Computed values

According to r²SCAN, W on the Hf site in HfTi₄N₅ in R3̄m (1 of 4 replaced) has a density of states within about 0.4 eV of the Fermi level of 0.389 states/eV per atom.
At the WC level, a nanosheet of Pt₃Te₂Se₄ shows an ionization energy of 5.32 eV.
According to PBEsol, the (112̄0) face of InAlN₂ in P3m1 (6.6 Å thick layer) has an electron affinity of 4.33 eV.
At the PBEsol level, the (001) face of pyrite-type nickel disulphide in Pa3̄ (11.0 Å thick layer) shows a surface energy of 0.35 J/m².